DFT results

## MgS2 (space group Pa-3)
r2SCAN+D3(BJ)-ATM results
mean electronic dielectric constant ε∞: 5.180
polarization-averaged long-wavelength refractive index: 2.276
birefringence (ne − no): 0.000

## Sc3TlC (space group Pm-3m)
LDA results
remark: without LO-TO splitting
highest Γ-point phonon frequency: 466 cm^-1

## Ag2RbH2F (space group I4/mmm)
GGA-PBEsol results
volume: 16.3 Å³/atom

## HgZn3SSe3 (space group P3m1)
GGA-PBEsol results
calculated smallest direct gap: 0.172 eV

## Ga5In3P2As6 (space group R3m)
r2SCAN+rVV10 results
formation energy from the elements: -0.37 eV per atom

## Hg5SSeTe3 (space group R3m), [0001] axis strained by +2%, remaining dimensions unchanged
r²SCAN results
average nearest-neighbor distance ⟨dNN⟩: 2.728 Å
shortest S–X distance (X in the first shell): 2.570 Å
longest S bond length in the first coordination shell: 2.704 Å

## HgAu2GeS2Te2 (space group Fmm2)
r²SCAN results
lowest ω_opt(Γ) (< 0 if imaginary): -32.50 cm^-1

## LiGeP (space group P3m1)
GGA-PBEsol results
calculated smallest direct gap: 1.696 eV

## SnPbSTe (space group P21/m)
vdW-DF-cx results
volume: 28.5 Å³/atom

## SrAgCuZn (space group R3m)
r²SCAN results
density: 5.999 g/cm^3
average nearest-neighbor distance ⟨dNN⟩: 2.712 Å
unit-cell parameter a: 4.402 Å
cell parameter along the c axis: 16.05 Å
mean distance d_avg of the 6 nearest atoms from the Ag site: 2.663 Å

## ZnAg2GeTe4 (space group I-4), [100], [001] shear strain component = +2.4%
MACE-MPA-0 (machine-learned potential) results
remark: without LO-TO splitting
highest Γ-point phonon frequency: 184 cm^-1

## Mg2Zn3S2Se3 (space group R3m)
PET-OMAD-S (machine-learned potential) results
lowest ω_opt(Γ) (< 0 if imaginary): 34.86 cm^-1

## Al4PAs3 (space group P-4m2)
GFN1-xTB (tight binding) results
volume: 21.6 Å³/atom

## BaLi4Sb2 (space group R-3m)
HSE results
formation energy from the elements: -0.91 eV per atom

## HgTe (space group F-43m), +3% uniaxial strain along [111], other dimensions held
MN15 results
calculated VBM–CBM gap: 0.91 eV
measured: unstrained HgTe (F-43m): band gap 0.0 eV (300 K)

## CaBaAs2 (space group P-6m2), uniaxially strained by -2% along [1-100]
SG4 results
remark: without LO-TO splitting
highest Γ-point phonon frequency: 224 cm^-1

## Ga4P3Sb (space group P3m1)
LDA results
formation energy from the elements: -0.27 eV per atom

## CdZnBe2Se4 (space group Pm)
sX-LDA results
calculated smallest direct gap: 2.545 eV

## Sc5SbAs4 (space group Immm)
GGA-PBEsol results
remark: without LO-TO splitting
highest Γ-point phonon frequency: 298 cm^-1

## SnAuSb2 (space group Cmmm)
LDA results
formation energy from the elements: 0.02 eV per atom

## Co2PtNi (space group I4/mmm), -2% biaxial strain in the (100) plane
PET-OMat-S (machine-learned potential) results
remark: without LO-TO splitting
highest Γ-point phonon frequency: 255 cm^-1

## TaLu2YO7 (space group Cmcm)
HSE results
calculated VBM–CBM gap: 5.10 eV

## Ru3Ir (space group Pmmm)
GGA-PBEsol results
electron-phonon coupling constant λ: 0.606
mean free path le of conduction electrons at room temperature: 6.028 nm

## CdLiCsO2 (space group C2/m)
r²SCAN results
harmonic mean of the directional hole effective masses: 1.656 m_0

## Hf3MgAs4 (space group Pm-3m)
vdW-DF3-opt1 results
ν (Hill average): 0.257
polycrystalline longitudinal sound velocity: 4.778 km s⁻¹
transverse sound velocity vt of the polycrystalline aggregate: 2.734 km s⁻¹
Debye temperature derived from elastic moduli: 335.1 K

## Au5Y (space group F-43m)
HSEsol results
density of states within about 0.2 eV of the Fermi energy: 0.487 states/eV per atom

## HfLiNO (space group P-6m2)
rMS-RPBEl results
volume: 12.0 Å³/atom

## LaYIn2Sc4Te4 (space group I4mm)
HSE results
formation energy from the elements: -0.75 eV per atom

## Sc3Ca (space group P-6m2)
PET-OMAD-S (machine-learned potential) results
remark: without LO-TO splitting
highest Γ-point phonon frequency: 202 cm^-1

## CuLuS2 (space group P3m1)
HSE results
calculated smallest direct gap: 3.124 eV

## GaInHf4 (space group C2/m)
r²SCAN results
remark: doubtful: it relaxed to a cell whose proportions differ from the given one's by over 8%
volume: 20.8 Å³/atom

## Ba4SeSH4 (space group Cmmm)
vdW-DF3-opt2 results
polycrystalline longitudinal sound velocity: 3.654 km s⁻¹
transverse sound velocity vt of the polycrystalline aggregate: 1.978 km s⁻¹
Debye temperature derived from elastic moduli: 230.6 K